Simulation summary

gas-phase dissociation Ge(hmds)(OH)⁺ → Ge(OH)⁺ + hmds, hmds: bis(trimethylsilyl)amido by ωB97M-V//ωB97X-D3(BJ) (remark: not checked against measurements) => dissociation energy at 0 K 2.61 eV
bare GaN(10-10), band of the Si-N stretch of N bonded to three Ga and Si (mixed with the symmetric Ga-N stretch of N bonded to three Ga and Si; one mode per cell) at the reacting site after the step SiMe3(NMe2) → SiMe3* + NMe2*, 1.0 nm² cell by rev-vdW-DF2 (remark: the product may have lower forms) => mean length of the stretching bonds 1.814 Å
an extra Zr atom in amorphous Ta4N, relaxed from the largest voids, mean over sites by DFT-r2SCAN (remark: not checked against measurements; a learned potential made the glass) => solution energy (against bulk Zr) 0.31 eV
a-In-Zn-O (cation ratio In:Zn = 5:1), In atom (bonded to 6 O at 2.11 to 2.24 Å), sample 7, generated by quenching, no defect introduced by LAK on r2SCAN geometries (remark: such values missed their lab check, which had only other elements; a learned potential made the glass) => quadrupole coupling C_Q of ¹¹⁵In 114 MHz
amorphous In-Ga oxide (In:Ga = 3:1), Ga atom (bonded to 5 O at 1.87 to 2.00 Å), defect-free, quenched sample 8 by LAK on r2SCAN geometries (remark: such values missed their lab check; a learned potential made the glass) => quadrupole coupling C_Q of ⁷¹Ga 23.4 MHz
a-Ga-Zn-O (cation ratio Ga:Zn = 1:1), O atom (bonded to 3 Ga and 1 Zn; 2.87 Å from the defect) at interstitial H (charge +1; as a hydroxyl; nearest metals Zn at 2.2 Å, Zn at 2.5 Å, Ga at 2.7 Å, Zn at 2.7 Å and Ga at 2.8 Å) by LAK on r2SCAN geometries (remark: such values missed their lab check; a learned potential made the glass; includes a lasting rearrangement of the glass) => quadrupole coupling C_Q of ¹⁷O 3.49 MHz
exchange reaction ReCl5(g) + SiH(CH3)3(g) → ReHCl4(g) + SiCl(CH3)3(g) by transition-state theory with Eckart tunneling on r2SCAN-D4//ωB97X-D3(BJ) (remark: not checked against measurements; strong spin-orbit coupling is left out) => log10 of the rate constant in cm³ molecule⁻¹ s⁻¹ (100 °C, high-pressure limit) -17.1, log10 of the rate constant in cm³ molecule⁻¹ s⁻¹ (200 °C, high-pressure limit) -16.6, log10 of the rate constant in cm³ molecule⁻¹ s⁻¹ (300 °C, high-pressure limit) -16.3, log10 of the rate constant in cm³ molecule⁻¹ s⁻¹ (400 °C, high-pressure limit) -16.0
unpassivated θ-TaN(0001), Ta-terminated, ordered monolayer of the amine C4H11N (R-NH2 → RNH2*, R = butyl), 4.48 molecules per square nanometre, with 1 in the computational cell by BEEF-vdW on rev-vdW-DF2 geometries (remark: this kind of calculation missed its lab check; such changes were mostly too negative) => change in work function on coating -2.73 eV